Calculated properties

Formula  Symmetry  Functional  Real part of the dielectric function at 633 nm  Imaginary part of the dielectric constant at a wavelength of 633 nm
Al₄ZnTa  Pmmm  DFT (r2SCAN)  9.0  35